{"compound": "PbS0.257Te0.743", "space_group": "Fm-3m", "system": "random alloy", "method": "HSE", "computed E_g [eV]": 1.11}
{"compound": "Hg2CdS3 (13-3) surface", "space_group": "Cc", "system": "Hg2CdS3 termination above Hg2CdS3, from the bulk band edges", "method": "r2SCAN+rVV10", "E_vac − E_CBM [eV]": 5.65}
{"compound": "Ba2SrO3 (001) surface", "space_group": "Immm", "system": "half a plane of SrO termination above O", "method": "r²SCAN", "surface energy per unit area [J/m2]": 0.82}
{"compound": "Li(NH3)BH4", "space_group": "Pnma", "system": "H vacancy, site 4c at 0.26 0.25 0.95", "method": "r2SCAN+rVV10 with HSE06 band edges", "0–0 transition energy for hole capture starting from charge state 0 [eV]": 4.48, "E_rel (h⁺ capture at q = 0) [eV]": 2.48, "mean energy of the phonons coupled to hole capture by a centre of charge 0 [meV]": 54, "lower-bound estimate of the Huang–Rhys parameter S for hole trapping in charge state 0": 46.0, "crossing-point barrier for nonradiative multiphonon hole capture by the center in charge state 0 [eV]": 0.40, "photoluminescence peak energy for radiative recombination of a valence-band hole with the defect in charge state 0 [eV]": 2.00}
{"compound": "monoclinic HfO2", "space_group": "P21/c", "system": "pair made of a Mg substitutional on Hf and a N substitutional on O", "method": "HSE", "remark": "the host may rearrange around Mg_Hf–N_O(+5); Mg_Hf–N_O(+5) may not be converged; the host may rearrange around Mg_Hf(+1)", "pairing energy (positive means attraction) for (Mg_Hf–N_O)[+5] formed from Mg_Hf[+1] + N_O[+4] [eV]": 1.94}
{"compound": "LaZnIn5", "space_group": "P4/mmm", "system": "(100) surface, ending in half a plane of In over LaZnIn2", "method": "r²SCAN", "half the trace of the surface stress tensor (tensile positive) [N/m]": 1.2}
{"compound": "orthorhombic La2Ti2O7", "space_group": "Cmc21", "method": "r²SCAN", "closest Ti–O contact distance [angstrom]": 1.78, "closest La–O contact distance [angstrom]": 2.42}
{"compound": "SrZn2As2", "space_group": "P-3m1", "system": "Zn self-interstitial, in the growth regime where the defect forms most readily", "method": "r2SCAN with HSE06 band edges", "formation energy at the VBM for charge state +2 [eV]": 1.23, "formation energy at the VBM for charge state +1 [eV]": 1.62, "formation energy at the VBM for charge state 0 [eV]": 2.36, "formation energy at the VBM for charge state -1 [eV]": 4.22}
{"compound": "strontianite (SrCO3)", "system": "Sr vacancy, in the growth regime where the defect forms most readily", "method": "r2SCAN with HSE06 band edges", "remark": "further charges may be stable", "defect formation energy E^f for a mid-gap Fermi level [eV]": 0.29}
{"compound": "CaHI (001) surface", "space_group": "P4/nmm", "system": "I termination above Ca, from the bulk band edges", "method": "r2SCAN+rVV10", "ionization energy [eV]": 6.44}
{"compound": "Ba2GaGeN", "space_group": "P21/m", "system": "vanadium substitutional on Ga", "method": "r2SCAN+rVV10 with HSE06 band edges", "remark": "further charges may be stable", "unpaired-electron count n_unp at a net charge of +1": 1}
{"compound": "Cd2ZnTe2Se", "space_group": "Cmc21", "system": "Se vacancy, in the growth regime where the defect forms most readily", "method": "r2SCAN+rVV10 with HSE06 band edges", "formation energy at the VBM for charge state +2 [eV]": 0.31, "formation energy at the VBM for charge state +1 [eV]": 1.22, "formation energy at the VBM for charge state 0 [eV]": 1.34, "formation energy at the VBM for charge state -1 [eV]": 3.23, "formation energy at the VBM for charge state -2 [eV]": 4.85}
{"compound": "Si2Se3S", "space_group": "Cm", "system": "F substitutional on S", "method": "DD-RSH-CAM", "(0/+1) donor level above the valence band [eV]": 1.48, "(0/+1) donor level below the conduction band [eV]": 2.18, "(-1/0) acceptor level above the valence band [eV]": 2.53, "(-1/0) acceptor level below the conduction band [eV]": 1.14}
{"compound": "Rb2CrF5", "space_group": "Pnma", "system": "(001) surface, ending in Rb over F, from the bulk band edges", "method": "r2SCAN+U", "E_vac − E_CBM [eV]": 0.93}
{"compound": "RuAs (001) surface", "space_group": "Pnma", "system": "As termination above Ru", "method": "r²SCAN", "work function Φ [eV]": 5.05}
{"compound": "anatase (TiO2)", "system": "pair made of a Nb substitutional on Ti and the H interstitial", "method": "HSE", "remark": "shallow levels aren't counted", "only stable charge state [e]": 2}